[r2SCAN+D3(BJ)] triclinic C6H14AgN4O12 [#2], (001) plane strained biaxially by +2%: lattice constant a = 5.335 Å, lattice constant b = 6.886 Å, lattice constant c = 10.13 Å, density = 2.138 g/cm³, mean distance to the nearest neighbour = 1.118 Å, shortest distance from Ag to its first shell of neighbours = 2.153 Å
[PBEsol] Mo5Ni4 [I4/mmm]: lattice constant a = 8.135 Å, lattice constant c = 3.564 Å, density = 10.06 g/cm³, mean distance to the nearest neighbour = 2.569 Å
[r2SCAN+rVV10] monoclinic rhenium molybdenum telluride Re2MoTe6 [#12], at 4 GPa: lattice constant a = 16.87 Å, lattice constant b = 3.383 Å, lattice constant c = 7.873 Å, density = 9.826 g/cm³, mean distance to the nearest neighbour = 2.646 Å, shortest distance from Mo to its first shell of neighbours = 2.728 Å
[r2SCAN] Ni3In2Te2 [C2/m]: lattice constant a = 12.29 Å, lattice constant b = 3.952 Å, lattice constant c = 6.410 Å, density = 8.081 g/cm³, mean distance to the nearest neighbour = 2.545 Å, β of the conventional cell = 119.2 °
[PBEsol] orthorhombic magnesium zinc oxide Mg3ZnO4 [#47], (100) plane strained biaxially by +1%: lattice constant a = 2.977 Å, lattice constant b = 4.266 Å, lattice constant c = 6.033 Å, density = 4.383 g/cm³, mean distance to the nearest neighbour = 2.112 Å, shortest distance from O to its first shell of neighbours = 2.096 Å
[r2SCAN+rVV10] SnGe8C7 [P3m1]: lattice constant a = 3.128 Å, lattice constant c = 27.28 Å, density = 5.631 g/cm³, mean distance to the nearest neighbour = 1.984 Å
[r2SCAN] NbW2Mo4 [C2/m], at 12 GPa: lattice constant a = 18.02 Å, lattice constant b = 4.434 Å, lattice constant c = 2.714 Å, density = 13.00 g/cm³, mean distance to the nearest neighbour = 2.693 Å, shortest distance from Mo to its first shell of neighbours = 2.681 Å
[r2SCAN] rhombohedral Rh-Ru-Al compound Rh2RuAl4 [#160], (0001) plane strained biaxially by -1%: lattice constant a = 2.789 Å, lattice constant c = 44.22 Å, density = 6.939 g/cm³, mean distance to the nearest neighbour = 2.552 Å, shortest distance from Al to its first shell of neighbours = 2.544 Å, longest distance from Al to its first shell of neighbours = 2.838 Å
[HSE06] Hg2MgSTe2 [I-4m2], +0.5% biaxial strain in the (110) plane: lattice constant a = 4.478 Å, lattice constant c = 18.92 Å, density = 6.239 g/cm³, mean distance to the nearest neighbour = 2.703 Å, shortest distance from S to its first shell of neighbours = 2.627 Å, longest distance from S to its first shell of neighbours = 2.627 Å
[r2SCAN] tetragonal Ca-Sc-Pt compound CaSc2Pt3 [#123]: lattice constant a = 3.322 Å, lattice constant c = 10.29 Å, density = 10.46 g/cm³, mean distance to the nearest neighbour = 2.837 Å, shortest distance from Pt to its first shell of neighbours = 2.758 Å, longest distance from Pt to its first shell of neighbours = 3.322 Å
[HSE06] orthorhombic Cd3GeS3Te [#38]: lattice constant a = 4.164 Å, lattice constant b = 9.414 Å, lattice constant c = 10.80 Å, density = 4.970 g/cm³, mean distance to the nearest neighbour = 2.587 Å, shortest distance from Te to its first shell of neighbours = 2.788 Å
[PBEsol] orthorhombic Co-Ni compound Co7Ni5 [#25]: lattice constant a = 2.445 Å, lattice constant b = 7.357 Å, lattice constant c = 6.938 Å, density = 9.394 g/cm³, mean distance to the nearest neighbour = 2.439 Å